Calculated properties

Br$_{2}$Li$_{5}$N in Immm, (010) facet, 14.9 Å thick film | MS1 | ionization energy 3.08 eV
MoSSe$_{3}$W in Pm, two-dimensional structure, layer number N = 1 | HSE06@PBE (remark: doubtful) | ionization energy 5.62 eV
HfSSe in Cm, two-dimensional structure, 2-layer-thick film | HISS+SOC (remark: doubtful) | ionization energy 6.59 eV
HgSTe$_{3}$Zn$_{3}$ in P3m1, (11$\bar{2}$0) facet, 10.6 Å thick film | HSE12s | ionization energy 5.56 eV
AsCuTe$_{3}$ in Cmc2$_{1}$, (110) facet, 12.4 Å thick film | r2SCAN+D4+SOC | ionization energy 4.45 eV
AgBrH$_{3}$N in P2$_{1}$/m, (010) facet, 8.9 Å thick film | r2SCAN+D3(BJ)-ATM | ionization energy 5.39 eV
SiSe$_{2}$ (silicon diselenide) in P$\bar{4}$m2, two-dimensional structure, 2-layer-thick film | LDA+SOC | ionization energy 4.99 eV
Ca$_{2}$NH (calcium nitride hydride) in R$\bar{3}$m, (11$\bar{2}$0) facet, 14.1 Å thick film | HISS | ionization energy 3.48 eV